Calculated properties

When an O atom (bonded to 1 Ga and 3 Zn; to 1 Ga and 2 Zn without the defect; 3.88 Å from the defect) at interstitial H (charge -1; as H on metal; nearest metals Ga at 1.6 Å, Zn at 1.7 Å, Zn at 2.8 Å, Ga at 3.1 Å and Zn at 3.4 Å) in a-Ga-Zn-O (cation ratio Ga:Zn = 1:2) is calculated with DFT (r2SCAN) (remark: such values missed their lab check; a learned potential made the glass; usually not the lowest form at this charge; includes a lasting rearrangement of the glass), the quadrupole coupling C_Q of ¹⁷O is -3.82 MHz and the field-gradient asymmetry η is 0.47. When an H atom (neighbours Ga at 1.60 Å (which has 3 O), Zn at 1.73 Å (3 O); nearest O at 2.68 and 2.75 Å) at an O vacancy holding one H (charge +1; as H on metal; the missing O was bonded to 2 Ga and 1 Zn; nearest metals Ga at 1.6 Å, Ga at 2.0 Å, Zn at 2.5 Å, Zn at 3.1 Å and Zn at 3.3 Å) in a-Ga-Zn-O (cation ratio Ga:Zn = 1:1) is calculated with LAK on r2SCAN geometries (remark: such values missed their lab check, which had only other elements; a learned potential made the glass), the quadrupole coupling C_Q of ²H is 0.082 MHz and the field-gradient asymmetry η is 0.32. When crystalline germanium (Fd-3m) with 3.4×10²⁰ cm⁻³ of zinc impurities occupying 0.781% of the lattice sites (periodic array of neutral dopants, at the undoped r2SCAN lattice, no spin-orbit coupling, conduction band edge taken at L) is calculated with LAK on r2SCAN geometries (remark: the same calculation in HSE06 missed its lab check), the theoretical change in the band gap on doping (between the host-like band edges) is -0.104 eV. We ran RPBE on an isolated Ag adatom on Au(111) under 3% biaxial tensile strain (remark: the same calculation in r2SCAN+rVV10 missed its lab check on metal adatoms) and found that its adsorption energy from the free atom (negative if bound) is -1.719 eV. When gaseous YCl2(OiPr) (name: dichloro(isopropoxo)yttrium) is calculated with binary-encounter-Bethe (BEB) theory on G0W0 levels//ωB97X-D3(BJ) (remark: not checked against measurements), the total electron-impact ionization cross section at 100 eV is 21.0 Å², the total electron-impact ionization cross section at 200 eV is 16.6 Å², the total electron-impact ionization cross section at 500 eV is 9.65 Å² and the total electron-impact ionization cross section at 1000 eV is 5.83 Å². We ran r2SCAN + T-matrix on the point defect Ge$_\text{Sn}$ in tetragonal rutile SnO$_{2}$ (neutral) (remark: not checked against measurements) and found that its lowest resonant phonon-scattering frequency (sharp or broad, from the scattering phase shifts) is 4.2 THz. We ran DFT (PBEsol) on the band of the antisymmetric Zr-O stretch of O bonded to Hf and two Zr (mixed with the skeletal bend at Hf bonded to three Cl and three O; one mode per cell) at the reacting site after the step O-H* + HfCl4 → O-HfCl3* + HCl on hydroxylated monoclinic ZrO2(001), with 7.5 bridging OH per nm² (1.1 nm² cell) (remark: such values missed their lab check in r2SCAN+rVV10; the product may have lower forms; less sure, as it couples to atoms that were held) and found that its harmonic wavenumber is 553 cm-1. When vacancy-assisted palladium migration in WC [P$\bar{6}$m2] (on W's site, paired with a vacancy of W) is calculated with PBEsol on r2SCAN geometries (remark: not checked against measurements; activation energies built on it missed their lab check), the migration barrier (within the (001) plane) is 4.00 eV, the upper bound on the migration barrier (in all three dimensions) is 4.51 eV and the top of the highest hop in which the guest moves (above the lowest guest-vacancy pair) is 3.28 eV. We ran LAK on r2SCAN geometries on a Ga atom (bonded to 6 O; to 5 O without the defect; 2.80 Å from the defect) at interstitial H (charge -1; as a hydroxyl; nearest metals Zn at 2.5 Å, Ga at 2.5 Å, Ga at 2.6 Å, Ga at 2.6 Å and Ga at 2.8 Å) in a-Ga-Zn-O (cation ratio Ga:Zn = 5:1) (remark: such values missed their lab check; a learned potential made the glass; metals trap two of the electrons) and found that its quadrupole coupling C_Q of ⁷¹Ga is 12.1 MHz. We ran PBEsol on HSE06 geometries on the point defect Tc$_\text{In}$ in bixbyite In$_{2}$O$_{3}$ [Ia$\bar{3}$] (charge +2, spin 1, on the In site with 6 O at a mean 2.19 Å, about C2 symmetry, nucleus: In with 6 O at 2.10 to 2.37 Å, 3.41 Å from the atom with the most spin, mean of 2 alike) and found that its quadrupole coupling eQVzz/h of ¹¹⁵In is -80.8 MHz and its net spin on the atom (in its Voronoi cell) is 0.004 electrons. We ran r2SCAN+rVV10 on rs-GaN with 12.5 cation% Li and 25 cation% Si (stress-free, one quasi-random Ga30Si12Li6N48 cell) (remark: this method missed its lab check) and found that its energy relative to the wurtzite phase is 681.0 meV per formula unit. We ran PBEsol ΔSCF on r2SCAN+rVV10 geometries on a C atom (bonded to 3 H and N; one of 8 alike) of intact adsorbed Ti(NMe2)4 on F-terminated Si(100)-(2×1) (one F per dimer atom) (coverage 0.85 per nm²) (remark: its lab check passed, but had no case like this; partly dissociated, with a bond stretched by over 18%; at best metastable, as a reacted form is lower) and found that its core-level C 1s binding energy (from the vacuum level of the adsorbate-free surface, calibrated to one measured line) is 291.73 eV.